Simulation summary

| Formula | System | Theory | Remark | Result |
|---|---|---|---|---|
| dissociation of adsorbed CH3NC(CH2)NCH2 into adsorbed CH3NC(CH2)NCH and H on Ru(10-11) | - | optB88-vdW//rev-vdW-DF2 | the same calculation in rev-vdW-DF2 missed its lab check | barrier height from the adsorbed reactant to the transition state 0.56 eV |
| the reaction HCN* → CN* + H* on Ir(211) | - | optB88-vdW//rev-vdW-DF2 | the same calculation in rev-vdW-DF2 missed its lab check | barrier height from the adsorbed reactant to the transition state 0.68 eV; transition-state energy relative to the gas-phase reactant -1.24 eV |
| the reaction Mo((CH3)3CN)2(N(CH3)2)2* → Mo(CH3C(CH2)(CH3)N)((CH3)3CN)(N(CH3)2)2* + H* on Mo(110) precovered with 14.3 Zn per nm² | 1.75 nm² cell | rev-vdW-DF2 | this method missed its lab check on clean surfaces' barriers | barrier height from the adsorbed reactant to the transition state 1.84 eV; transition-state energy relative to the gas-phase reactant 0.66 eV |
| reaction Ti(CH3CH(CH3)O)4* → Ti(CH3CH(CH3)O)3(CH3C(CH3)O)* + H* on Si-terminated C49-TiSi2(021) (axes a < c < b) | - | r2SCAN+rVV10//rev-vdW-DF2 | the same calculation in rev-vdW-DF2 missed its lab check | barrier height from the adsorbed reactant to the transition state 1.24 eV; transition-state energy relative to the gas-phase reactant -0.89 eV |